InGaZnO4 quenched into the amorphous state at 3 K ps⁻¹, O atom (bonded to 2 In and 2 Ga; 3.24 Å from the defect) at an O vacancy (charge +2; the missing O was bonded to 3 In; nearest metals In at 2.2 Å, In at 2.3 Å, In at 2.4 Å, Zn at 2.8 Å and Ga at 3.4 Å) by HSE06 on r2SCAN geometries (remark: such values missed their lab check; a learned potential made the glass; includes a lasting rearrangement of the glass) -> ¹⁷O quadrupolar coupling constant C_Q -2.00 MHz
SiCl2 adsorbed on Si(100)-(2×1) with one OH and one H per dimer, all OH on the same side of the row, molecularly adsorbed at 0.85 per nm² by r2SCAN+rVV10 (remark: at best metastable, as a reacted form is lower in r2SCAN+rVV10) -> E_def,surf 0.36 eV, E_def(adsorbate) 0.14 eV, interaction energy between the distorted adsorbate and distorted surface -1.71 eV, non-local van der Waals contribution to the adsorption energy -0.31 eV, ZPE change on adsorption 0.04 eV, highest harmonic vibrational frequency of the adsorbate 429 cm-1
t-Hf0.5Zr0.5O2 (101) slab in vacuum (P42/nmc, 5 cation layers), 4 H2O adsorbed on each side of the slab per 45 Å² cell, Hf and Zr on alternating planes, indexed to a 3.6 × 3.6 × 5.2 Å bulk cell by one-shot HSE06 on r2SCAN+rVV10 orbitals and geometries (remark: the same calculation in r2SCAN+rVV10 missed its lab check; it may have no barrier to the lower form; only metastable) -> surface energy σ (mean of both faces, relative to the crystal and free H2O at 0 K) -0.18 J/m^2, adsorption energy per H2O relative to the bare film (negative if favorable) -0.955 eV
Ag (space group Fm-3m, No. 225), unsupported Ø 0.56 nm nanowire with [111] axial orientation, made, 10 atoms per unit cell, T = 300 K, transport along the wire axis by PBEsol on rescaled r2SCAN geometries (remark: not checked against measurements; partly reconstructed from the ideal cut) -> Sharvin conductance 3.00 G₀, Sharvin conductance per unit area 0.980 ×10¹⁵ S/m², ballistic conductance per area normalized to the bulk value 1.11, conductivity ratio σ/σ_bulk assuming equal, constant relaxation times 0.995
methylated amorphous SiO2 (a model of SiOCH), with 2.8 Si-CH3 and 1.4 OH per nm², carrying the product of O-H* + Ru(C6H6)(chd) → O-Ru(C6H6)(chd·H)*, reaction Ru(C6H6)(chd·H)* + H2 → RuH(C6H6)(chd·H)* + H* (with that H on an atom that held the fragment), A = 1.45 nm², P = 10 Pa by transition-state theory on rev-vdW-DF2//r2SCAN+rVV10 (remark: not checked against measurements; a by-product's leaving isn't counted; a lower path may exist; a product has no bond to the surface, and might desorb; one patch of a glass that a learned potential made; other bonds change too; the product can fall back, so it assumes a further step that takes 1 s; the slab may have a lower form; with estimated vibrations) -> log10 of the net turnover frequency in s⁻¹ at 150 °C, neglecting competing reactions -12.0, log10 of the net turnover frequency in s⁻¹ at 250 °C, neglecting competing reactions -9.2, log10 of the net turnover frequency in s⁻¹ at 350 °C, neglecting competing reactions -8.2, log10 of the net turnover frequency in s⁻¹ at 450 °C, neglecting competing reactions -8.6
an N dangling bond (backed by two Si) near the interface of Si4O5N2 on Si(001), 4.6 Å into the amorphous Si4O5N2 from interface 2, total charge 0, reaction: N-H + H′2 → N-H′ + HH′ by DFT (r2SCAN) (remark: one path at one site in one model; the reactants have a lower arrangement; not checked against measurements) -> Ea,fwd 3.07 eV, energy of reaction (final minus initial state) 0.00 eV
F⁻-mediated aqueous-phase reaction of H2O with the silicon cluster model Si(SiH3)F2-SiH3 that breaks the Si–Si bond, associative attack at 1 molar etchant, with 3 more water molecules included explicitly by LC-ωPBE-D3(BJ)/SMD//B3LYP-D4 (remark: this method missed its lab check) -> free energy of the pre-reaction complex with respect to the isolated reactants at 25 °C 24.0 kJ/mol, first transition-state Gibbs energy referenced to infinitely separated reactants (silicon–oxygen bond formation and 2 hydrogen transfers, 25 °C) 36.2 kJ/mol, G_rel of the 1st intermediate (adduct, T = 25 °C, referenced to separated reactants) 8.6 kJ/mol, relative Gibbs energy of TS2 (Si-Si cleavage, 25 °C, separated reactants = 0) 73.1 kJ/mol, ΔG(separated reactants → Int2) at 25 °C, with the bond cleaved and a new substituent on the central atom 58.2 kJ/mol, free energy of the product complex with respect to the isolated reactants at 25 °C -92.4 kJ/mol
the aqueous cleavage of the Si-O bond of Si(OH)3-OSiH3 (a cluster model of SiO2) by water, 3 further explicit waters, in pure water, associative path by ωB97M-V/SMD//B3LYP-D4 (remark: this method missed its lab check) -> gas-phase electronic contribution to ΔG‡ at 25 °C 6.4 kJ/mol, ΔΔG‡_solv (continuum model, 25 °C) 9.0 kJ/mol, zero-point vibrational energy (ZPVE) contribution to the Gibbs energy of activation at 25 °C 17.4 kJ/mol, thermal enthalpy term in the activation free energy at 25 °C -7.0 kJ/mol, −TΔS‡ at 25 °C 59.7 kJ/mol
InN (space group P63mc, No. 186), extrinsic stacking fault (ESF) on (0001) by LDA on r2SCAN geometries (remark: not checked against measurements) -> planar fault energy 103 mJ/m²
additional O atom in a-WSi2, one cell, most stable site, distances to neighboring Si atoms 1.70, 1.75 and 1.91 Å, without ZPE correction by RPBE on rescaled r2SCAN geometries (remark: not checked against measurements; a learned potential made the glass) -> energy of solution per solute atom at the most favorable site with respect to gas-phase triplet O2 -2.37 eV
Hacac adsorbed on Al/Ir-terminated IrAl(110), Hacac: acetylacetone (enol) by detailed balance with unit sticking on r2SCAN+rVV10//rev-vdW-DF2 (remark: the same calculation in rev-vdW-DF2 missed its lab check on binding energies) -> log10 of the rate constant for desorption in s⁻¹ at 200 °C 1.6, log10 of the rate constant for desorption in s⁻¹ at 300 °C 4.7, log10 of the rate constant for desorption in s⁻¹ at 400 °C 6.9
the gas-phase dissociative electron attachment e⁻ + ZnMe(OiPr) → ZnMe⁻ + OiPr by ωB97M-V//ωB97X-D3(BJ) (remark: not checked against measurements) -> thermochemical threshold at 0 K 2.99 eV
bulk SiGe (F-43m) in which 1.56% of the germanium sites are occupied by antimony (impurity density 3.7×10²⁰ cm⁻³), ordered alloy, periodically repeated neutral dopants, lattice constants fixed at the undoped r2SCAN values by DFT (r2SCAN) (remark: not checked against measurements) -> mean linear eigenstrain of the cell 0.102 %, linear lattice strain per unit dopant concentration 2.79 Å3, calculated bandgap shift caused solely by the dopants' lattice strain 0.005 eV
single Ir atom on suspended 1H-MoS2 monolayer with a nearest opposite-face pair of S vacancies at 4% biaxial tension by HSE06+rVV10 on r2SCAN+rVV10 geometries (remark: not checked against measurements; leaving the opening costs more) -> permeation barrier across the sheet, referenced to the landing site 0.55 eV
bare Ru(0001), ordered monolayer of the alcohol C18H38O (R-OH → RO* + ½ H2, R = octadecyl), 3.97 molecules per nm², 1 per cell by rev-vdW-DF2 -> gauche defect count of the molecular tails 0 per cell, ⟨N_bonds⟩ (molecule–surface) 3 per molecule, avg. bond length, adsorbate O to substrate Ru 2.18 Å
Ga adatom on a free-standing 1H-MoS2 monolayer with two neighbouring V_S2 column vacancies, top and bottom S missing in each by RPBE on r2SCAN+rVV10 geometries (remark: not checked against measurements; leaving the opening costs more) -> permeation barrier across the sheet, referenced to the landing site 1.76 eV
the gas-phase abstraction AlCl3 + SiH3 → AlCl2 + SiH3Cl by r2SCAN-D4//ωB97X-D3(BJ) -> molar reaction enthalpy ΔrH at T = 298 K 30.6 kJ/mol
Ag on B's site in free-standing monolayer h-BN by r2SCAN+rVV10 + spin-orbit coupling (remark: the conduction band edge is a weakly bound state; such values missed their lab check) -> transition level ε(+/0) measured down from the CBM 5.88 eV, transition level ε(0/−) measured down from the CBM 2.40 eV, transition level ε(−/2−) measured down from the CBM -0.14 eV
gas-phase dissociation ScMe3⁻ → ScMe2⁻ + CH3 by ωB97M-V//ωB97X-D3(BJ) (remark: not checked against measurements) -> 0 K dissociation energy 2.73 eV
amorphous InGaZnO_x (In/Ga/Zn molar ratio 2/1/1), Zn atom (bonded to 4 O; 3.05 Å from the defect) (the higher in coupling of 2 such) at an O vacancy holding two H (charge 0; as two H on metals; the missing O was bonded to 2 Ga and 1 Zn; nearest metals Ga at 1.9 Å, Zn at 1.9 Å, Ga at 2.2 Å, Ga at 2.8 Å and In at 3.6 Å) by DFT (r2SCAN) (remark: such values missed their lab check; a learned potential made the glass; includes a lasting rearrangement of the glass) -> ⁶⁷Zn quadrupolar coupling constant C_Q 22.4 MHz, asymmetry ηQ of the quadrupole coupling tensor 0.25
interstitial Cl in amorphous In-Ga-Zn oxide (In:Ga:Zn = 2:1:2), at a site where it rests at charge -1 as a chloride ion, with Cl bonded to Zn at 2.26 Å, Ga at 2.37 Å, Fermi level at the conduction band minimum, against ½Cl2 by DD-PBE0 (remark: a learned potential made the glass; not checked against measurements; one site in one model; includes a lasting rearrangement of the glass) -> defect formation energy, q = -1 -0.64 eV
wet-etch step in which aqueous HCl breaks the Ge-O bond of Ge(GeH3)3-OH (a cluster representing germanium), adduct-free direct pathway, 1 M etchant as a preformed complex, 3 added explicit waters by LC-ωPBE-D3(BJ)/SMD//B3LYP-D4 (remark: this method missed its lab check) -> Gibbs free energy barrier at 25 °C (largest rise from the reactants or any preceding minimum, including off-path minima) 29.4 kJ/mol, log10(k_Eyring/s⁻¹) per bond at 25 °C with 1 mol/L pre-associated etchant 7.6
CH3C(CH)NC(CH3)(O)NC(CH2)CH2(ads) → CH3C(CH)NC(CH3)O(ads) + CH2C(CH2)N(ads) on Cu(111) by harmonic transition-state theory on RPBE//rev-vdW-DF2 -> log10(kf/s⁻¹) at 200 °C 11.1, log10(kf/s⁻¹) at 300 °C 11.5, log10(kf/s⁻¹) at 400 °C 11.8, common logarithm of the rate constant of the back reaction in s⁻¹ per site, at 300 °C and unit coverages 3.0
gas-phase reaction GaMe2(NEt2) → GaMe(NEt2) + Me by a collision-limit estimate on r2SCAN-D4//PBE0-D3(BJ) (remark: not checked against measurements) -> upper bound on log10(k∞/s⁻¹) at 200 °C -14.0, upper bound on log10(k∞/s⁻¹) at 300 °C -8.3, upper bound on log10(k∞/s⁻¹) at 400 °C -4.3